First-principles data

a free-standing (011) film of 7 cation layers cut from non-polar orthorhombic (Pbcn) HfO2, indexed on a 4.9 × 5.7 × 5.2 Å cell, bare; r2SCAN+rVV10 (remark: not checked against measurements; the k-mesh can miss a band edge); ionisation energy (mean of both faces) 7.46 eV; electron affinity (mean of both faces) 2.67 eV; theoretical band gap (counting any surface states) 4.80 eV